Computed values

| Crystal | Space group | System | Method | out-of-plane strain normal to (0001) [%] |
|---|---|---|---|---|
| Ga₂Mn₂Si | P3̄m1 | biaxial ε_∥ = -2%, (0001) plane | DFT-PBEsol | 0.725 |
| Al₃Ga₂InN₆ | P3m1 | biaxial ε_∥ = -1.5%, (0001) plane | DFT-PBEsol | 0.816 |
| NbS₂ | R3̄m | biaxial ε_∥ = +2.4%, (0001) plane | r²SCAN+D3(BJ) | -0.996 |
| Hg₂Cd₅Te₇ | R3m | biaxial ε_∥ = -1.5%, (0001) plane | DFT (r2SCAN) | 1.235 |
| hexagonal ZrO | P6̄2m | biaxial ε_∥ = +1%, (0001) plane | DFT (r2SCAN) | -0.699 |
| 9R-BaRuO3 | R-3m | -1% biaxial strain in the (0001) plane | DFT (r2SCAN) | 0.579 |
| BiIn₂Cu | R3m | biaxial ε_∥ = -1.2%, (0001) plane | DFT (r2SCAN) | 1.556 |
| AlNb₃N₂ | P6₃/mmc | biaxial ε_∥ = -3%, (0001) plane | DFT (r2SCAN) | 4.751 |